Computed values

HSE run on SnPb3C2Ge2 in Pmm2, orthorhombic finished: energy of formation = 1.0 eV/atom
r²SCAN run on wurtzite magnesium telluride finished: mean lattice thermal conductivity at 300 K = 16.52 W/(m K), lattice thermal conductivity across the c axis at 300 K = 15.61 W/(m K), lattice thermal conductivity along the c axis at 300 K = 18.34 W/(m K), mean lattice thermal conductivity at 300 K with a single isotope of each element = 17.48 W/(m K)
r²SCAN run on Pt3Ag2Cu in P-3m1, trigonal, -1% strain applied along the [11-20] axis finished: lowest optical phonon at the zone centre (negative if imaginary) = 31.34 cm⁻¹
GGA-PBEsol run on HgCu4 in I4/m, tetragonal finished: energy of formation = 0.1 eV/atom
HSE run on MgYInCu in F-43m, cubic, at the lattice parameters of MgYAgCu finished: calculated band gap = 0.0 eV
MACE-MPA-0+D3(BJ) (machine-learned potential) run on Ba2TlTaO6 in Fm-3m, cubic finished: energy of formation = -2.6 eV/atom
PBEsol+D3(BJ) run on MgZnSeTe in R3m, rhombohedral finished: mean electron mass = 0.13 m_e
PET-OMat-S (machine-learned potential) run on V3Mn2Pd in P4/mmm, tetragonal finished: highest zone-centre vibration of the computed cell = 336.1 cm⁻¹
HSE run on LaAuSn in P63mc, +2% biaxial strain in the (0001) plane finished: volume = 27 Å³/atom
r²SCAN+D3(BJ) run on SrBi2O4 in C2/m, monoclinic, +0.75% equibiaxial strain in (100) finished: lowest optical phonon at the zone centre (negative if imaginary) = 34.74 cm⁻¹
PET-OMat-S (machine-learned potential) run on VCo2 in Immm, orthorhombic finished: energy of formation = -0.1 eV/atom
PBEsol+DMFT run on ZrTiNbAu in P4mm, tetragonal finished: largest lasting moment of a d shell in the paramagnet = 0.188 μB, largest instantaneous moment of a d shell = 1.761 μB, mass enhancement of the quasiparticles = 1.121
MACE-MPA-0 (machine-learned potential) run on TiCo2ZnGe2 in P-3m1, trigonal finished: elastic constant C44 = 43.04 GPa, Poisson's ratio (Hill average) = 0.371, longitudinal speed of sound in a polycrystal = 5.056 km/s, transverse speed of sound in a polycrystal = 2.292 km/s, elastic Debye temperature = 323.7 K
GGA-PBEsol run on V4FeCo5Al2 in I4/mmm, tetragonal finished: net moment = 0.5 μB/atom
SevenNet-0 (machine-learned potential) run on Ru4Ni3PdP4 in P-43m, cubic finished: shear modulus (Hill average) = 41.27 GPa, Young's modulus (Hill average) = 116.2 GPa, highest zone-centre vibration of the computed cell = 398.2 cm⁻¹, energy of mixing from RuPdP and RuNiP in the F-43m structure = 9.785 meV/atom, Poisson's ratio (Hill average) = 0.407, longitudinal speed of sound in a polycrystal = 5.675 km/s
HSE run on Ba2EuCaMg2 in I4/mmm (remark: not the ground state) finished: volume = 44 Å³/atom
LDA (VWN) run on Ti2CdCl4 in C2/m, monoclinic, under 2 GPa finished: calculated band gap = 0.0 eV
HSE run on WMoRu3Rh3 in Amm2, orthorhombic finished: calculated band gap = 0.0 eV
B1WC run on HfTi3Ge2C6 in P3m1, trigonal, at the lattice parameters of HfTi3Si2C6 finished: calculated smallest direct gap = 1.701 eV
LDA run on Fe5Ni in P4/mmm, tetragonal (remark: not the ground state) finished: net moment = 2.1 μB/atom
r²SCAN+D3(BJ)-ATM run on Cs2PdF3Cl in Amm2, orthorhombic finished: static permittivity = 5
r²SCAN-L run on MgScTi in P4/nmm finished: energy of formation = 0.0 eV/atom
HSE06+D3(BJ) run on MgThI6 in P-31m, trigonal finished: bulk modulus = 14 GPa
DD-RSH-CAM run on Sr2H3Br in P-3m1, trigonal finished: calculated band gap = 3.9 eV